Simulation summary

* OH-terminated α-cristobalite SiO2(101) with 4.9 OH nm⁻² as single silanols, reaction O-GaMe2* + Me2NNH2 → O-GaMe(NHNMe2)* + CH4 (co-reactant's ligand exchange; following O-H* + GaMe3 → O-GaMe2* + CH4; the grafted Ga is bonded to one O and one OH of the surface), 1.63 nm² supercell: r2SCAN+rVV10 (remark: not checked against measurements; includes a rearrangement of the surface) reactant Ead (negative for exothermic adsorption) -1.29 eV